Formula	Space group	System	Theory	Remark	Result
Ca4Ta2O9	P21/c	V on Ta's site, site 4e at 0.17 0.51 0.34, in the growth that favours it most	r2SCAN with HSE06 band edges	further charges may be stable	formation energy E_f of the defect with charge 0 for a Fermi level at the top of the valence band 0.84 eV; formation energy E_f of the defect with charge -1 for a Fermi level at the top of the valence band 4.18 eV; formation energy E_f of the defect with charge -2 for a Fermi level at the top of the valence band 8.42 eV; formation energy E_f of the defect with charge -3 for a Fermi level at the top of the valence band 13.65 eV
trigonal IrAgSbO6(0001)	P-31c, #163	outermost layer Ag, subsurface 3 O	DFT-r2SCAN	-	workfunction 4.9 eV